Computed values

two layers of pseudomorphic Ag on Mo(110) by r²SCAN+rVV10 (remark: the added element's arrangement is assumed) → d-band centre of top-layer Ag relative to the Fermi level -4.47 eV